Calculated properties

compound, symmetry, system, theory, remark, result, observed
AgSeO4, P-1, on the lattice of AgSO4, DFT (PBEsol), without LO-TO splitting, ω_max(Γ) 830 cm⁻¹, -
LiIrTe2, P-3m1, -, DFT-LDA, -, bulk modulus B_0 61 GPa, -
La2GeCN4F2, C2/m, -, r2SCAN meta-GGA, -, harmonic mean of the directional hole effective masses 0.837 mₑ; largest normal-mode wavenumber at the simulation cell's Brillouin-zone center 2015 cm⁻¹, -
BaPbTe2, R-3m, -, PET-OMAD-S (machine-learned potential), without LO-TO splitting, ω_max(Γ) 103 cm⁻¹, -
ZnGaPO, Pca21, -, DFT (PBEsol), doubtful, static dielectric constant 13.6, -
Sc4Te7Se, P1, -, HSE06 hybrid DFT, -, volume 30.1 Å³ per atom, -
InGa2BP4, R3m, "+1% biaxial strain in the (0001) plane, other dimensions held", r2SCAN meta-GGA, without LO-TO splitting, ω_max(Γ) 720 cm⁻¹, -
Ta3W, P4/mmm, -, DFT-LDA, -, electronic density of states near the Fermi level (within about 0.2 eV) 1.024 states/eV per atom; average v_F 6.011 10⁵ m/s, -
Mn3Si, P63/mmc, on the lattice of Mn3Ge, PBEsol+DMFT, -, largest long-lived d-shell local moment in the paramagnetic state 1.506 μB; largest unscreened (instantaneous) d-shell local moment 2.416 μB; quasiparticle mass enhancement factor m*/m_b 3.405, -
GaAl2P2Sb, I-4m2, -3.6% uniaxial strain along [001], DFT (PBEsol), -, total energy per atom referenced to zero strain 6.807 meV atom⁻¹; uniaxial stress σ (positive in tension) -2.467 GPa, -
Ag2GaAl2, P-3m1, -, SevenNet-l3i5 (machine-learned potential), -, lowest ω_opt(Γ) (< 0 if imaginary) 56.72 cm⁻¹, -
inverse Heusler Mn2NiSn, -, -, PET-OMat-S (machine-learned potential), not the ground state; without LO-TO splitting, ω_max(Γ) 226 cm⁻¹, -
SnHfSi2O8, C2/m, -, r²SCAN+rVV10, -, harmonic mean of the directional hole effective masses 1.529 mₑ, -
Sr4SSe3, Pmmm, -, DFT (PBEsol), -, static dielectric constant 11.7, -
Y2ScZrP4, P2/m, -, DFT (PBEsol), -, electronic density of states near the Fermi level (within about 0.2 eV) 0.221 states/eV per atom; shear modulus (VRH average) 71.89 GPa; Young's modulus (Voigt–Reuss–Hill average) 176.6 GPa; ν_VRH 0.229; longitudinal sound velocity v_l (polycrystalline) 6.673 km/s; transverse sound velocity v_t of the polycrystalline aggregate 3.959 km/s, -
PdAuNiSn, P3m1, on the lattice of InAuNiSn, WC, -, electronic density of states near the Fermi level (within about 0.2 eV) 0.521 states/eV per atom; average v_F 4.485 10⁵ m/s, -
Al4P2AsSb, R3m, "+3% biaxial strain in the (0001) plane, other dimensions held", DFT (PBEsol), -, calculated smallest valence-to-conduction band gap at the same k-point 0.515 eV, -
Ga3P2Sb, I-4m2, +2.4% biaxial strain in the (001) plane, r2SCAN meta-GGA, -, lattice parameter a 4.110 Å; cell length c 16.67 Å; theoretical density 4.633 g/cm3; mean nearest-neighbor separation 2.454 Å; shortest Sb nearest-neighbour distance 2.602 Å; longest Sb bond length in the first coordination shell 2.602 Å, -
stannite-type copper cadmium tin selenide, -, -2.4% biaxial strain in the (100) plane, r2SCAN meta-GGA, -, cell length c 11.20 Å; theoretical density 5.800 g/cm3; mean nearest-neighbor separation 2.458 Å; shortest Se nearest-neighbour distance 2.407 Å; longest Se bond length in the first coordination shell 2.650 Å; ε_⊥ (normal to the (100) plane) 3.145 %, "unstrained Cu2CdSnSe4 (tetragonal, I-42m): c = 11.39 Å, density 5.78 g/cm³ (calculated from X-ray cell)"
InPCl6, P312, -, BEEF-vdW, without LO-TO splitting, ω_max(Γ) 322 cm⁻¹, -
Sn5S2Te3, Cm, +2% biaxial strain in the (001) plane, r2SCAN meta-GGA, -, volume 30.6 Å³ per atom, -
Mo2NbIr, P42/mmc, -, HSE06 hybrid DFT, -, electronic density of states near the Fermi level (within about 0.2 eV) 0.929 states/eV per atom, -
KNa2Au3SbP, R3m, -, DFT (PBEsol), -, volume 24.3 Å³ per atom, -
strontium orthogermanate (Sr2GeO4), P21/m, -, r2SCAN meta-GGA, -, lowest ω_opt(Γ) (< 0 if imaginary) -33.22 cm⁻¹; mean clamped-ion dielectric constant 3.076; long-wavelength refractive index n_∞ averaged over polarisation directions 1.754, -
LaNaOSe, P4/nmm, -, SevenNet-l3i5 (machine-learned potential), -, shear modulus (VRH average) 28.77 GPa; Young's modulus (Voigt–Reuss–Hill average) 74.22 GPa; elastic constant C11 111.3 GPa; elastic constant C12 39.85 GPa; elastic constant C13 33.94 GPa; elastic constant C33 93.92 GPa, -
ZrGa2, P6/mmm, +3% shear strain between [0001] and [11-20], HSE06 hybrid DFT, -, lowest ω_opt(Γ) (< 0 if imaginary) 12.24 cm⁻¹, -
Ta2Au, Fmmm, -, HSE06 hybrid DFT, without LO-TO splitting, ω_max(Γ) 185 cm⁻¹, -
Ni4Ag, Immm, -, r²SCAN+rVV10, -, electronic density of states near the Fermi level (within about 0.4 eV) 1.071 states/eV per atom; spin polarization ratio near the Fermi energy -70.87 %; largest local spin magnetic moment μ_spin 0.775 μB, -
Y2B3C, Imm2, -, DFT (PBEsol), -, volume 11.1 Å³ per atom, -
Cs3KH4, Cmmm, -, HSEsol, -, electron effective mass 0.47 mₑ, -
Pb4Hg2Se4TeS, Cm, on the lattice of Cd4Hg2Se4TeS, DFT (PBEsol), without LO-TO splitting, ω_max(Γ) 188 cm⁻¹, -
Yb4AgPt3Sb4, P-43m, -, PET-OMat-S (machine-learned potential), -, formation energy -1.02 eV per atom, -